Mn3B (I-4, no. 82) by DFT (r2SCAN) → bulk modulus K 133 GPa
Au6Mg5Ca (P2/m, no. 10) by DFT (r2SCAN) → bulk modulus K 82 GPa
MgBaB2O5 (C2, no. 5) by DFT (r2SCAN) → bulk modulus K 59 GPa
InCuAu2 (Pmmn, no. 59) by DFT (r2SCAN) → bulk modulus K 122 GPa